DFT results

The reaction O-H* + HfCl4 → O-HfCl3* + HCl (first ligand exchange) on amorphous InGaZnO4 with 6.9 OH groups per square nanometer (1.16 nm² cell) was studied in r²SCAN+rVV10 (remark: one patch of a glass that a learned potential made), where its length of the newly formed Hf-O bond in the product equals 1.86 Å.

Within HSE06-D3(BJ)//r²SCAN+rVV10 with a CCSD(T) cluster correction, the etch step (*O)Si(OH)3 + H2O(g) → *OH + Si(OH)4(g) (H2O breaking the last Si-O back bond; once the site has reacted with 1 H2O) on geminal-silanol-terminated α-quartz SiO2(0001) (9.7 OH nm⁻²) (1.44 nm² cell) (remark: not checked against measurements; a better way to the gas may need less) is found to have a desorption energy E_des of the volatile product of 1.42 eV.